Computed values

According to r²SCAN, the (311) surface plane of lithium tin selenide LiSn4Se8 (F-43m) has an E_surf of 0.23 J/m².
According to r2SCAN+rVV10, the (211) surface plane of ordered In0.8Ga0.2As (I-4) has an E_surf of 0.87 J/m².
At the PBEsol level, the (110) surface of Co6Ir4Zn2Ga7Al (C2/m) shows an E_surf of 2.20 J/m².
According to r²SCAN, the (010) surface of TbRu2P (Pnma) has an E_surf of 1.61 J/m².
At the r²SCAN level, the (103) surface plane of iron aluminum silicide Fe3Al2Si3 (P-4n2) (remark: perhaps lowered by a distortion) shows an E_surf of 1.75 J/m².
At the r²SCAN level, the (010) surface plane of ScGeBi (Cmcm) shows an E_surf of 0.12 J/m².
At the r²SCAN level, the (110) surface plane of gadolinium gallium oxide Gd3GaO6 (Cmc21) shows an E_surf of 1.06 J/m².
According to r²SCAN, the (201) surface of Hf3BN (Pnma) has an E_surf of 2.61 J/m².
At the r²SCAN level, the (11-1) surface plane of potassium platinum oxide K3PtO4 (C2/m) shows an E_surf of 0.19 J/m².
According to r2SCAN+rVV10, the (100) surface of BaPbTe2 (I41/amd) has an E_surf of 0.32 J/m².
According to r²SCAN, the (02-21) surface of Ca8Ga12O25(O2) (R3m) (remark: may be polar) has an E_surf of 1.28 J/m².
According to r²SCAN, the (20-21) surface plane of gallium borate (GaBO3) (P6322) has an E_surf of 1.08 J/m².
At the r²SCAN level, the (31-1) surface plane of iron cobalt germanide FeCo2Ge4 (C2/m) (remark: may be polar) shows an E_surf of 1.39 J/m².
At the r²SCAN level, the (10-11) surface plane of BaAu2Sn intermetallic (P63/mmc) (remark: perhaps lowered by a distortion) shows an E_surf of 0.66 J/m².
At the r²SCAN level, the (001) surface plane of magnesium cadmium tin telluride Mg18Cd5SnTe24 (P2) shows an E_surf of 0.31 J/m².
At the LDA level, the (100) surface plane of potassium niobium oxide K4Nb9O16 (Fmm2) shows an E_surf of 0.30 J/m².
According to PBEsol, the (110) surface of La4NiBi2 (I-42d) (no spin) has an E_surf of 0.88 J/m².
According to r2SCAN+rVV10, the (111) surface plane of Cd5O10P2 (P21/c) (remark: perhaps lowered by a distortion) has an E_surf of 1.06 J/m².
At the r²SCAN level, the (110) surface of Li7TlAg32F40 (P4) shows an E_surf of 0.46 J/m².
According to PBEsol, the (10-10) surface plane of praseodymium samarium germanide Pr3Sm2Ge3 (P63/mcm) has an E_surf of 1.10 J/m².
According to r²SCAN, the (010) surface plane of RhSiAsP (P21) (remark: may be polar) has an E_surf of 1.19 J/m².
At the r²SCAN level, the (11-20) surface plane of ScZrNbAl3 intermetallic (R3m) shows an E_surf of 1.76 J/m².
According to r²SCAN, the (120) surface plane of barium metatantalate (BaTa2O6) (Pbam) has an E_surf of 0.98 J/m².
According to r²SCAN, the (0001) surface plane of Au2Al3Pb intermetallic (P-3m1) has an E_surf of 0.26 J/m².
At the r²SCAN level, the (100) surface plane of PbSi17O36 (I-4) (remark: perhaps lowered by a distortion) shows an E_surf of 1.86 J/m².
According to r²SCAN, the (010) surface plane of zinc beryllium selenide ZnBeSe2 (Pm) has an E_surf of 0.38 J/m².
According to r²SCAN, the (110) surface plane of calcium magnesium hafnium nitride CaMgHf2N4 (P2/c) has an E_surf of 1.32 J/m².
At the r²SCAN level, the (10-10) surface plane of nickel gallium germanide Ni3Ga2Ge (P6/mmm) (no spin) shows an E_surf of 1.48 J/m².
According to r2SCAN+rVV10, the (0001) surface of PbSb2Te4 (R-3m) has an E_surf of 0.16 J/m².
According to r²SCAN, the (0001) surface plane of lithium zirconium nitride LiZr2N3 (P-3m1) (remark: may be polar) has an E_surf of 1.94 J/m².
According to r²SCAN, the (010) surface plane of Be2PN3 (Cmc21) has an E_surf of 1.95 J/m².
According to r²SCAN, the (100) surface of Lu2ZnSe4 (Fd-3m) has an E_surf of 0.59 J/m².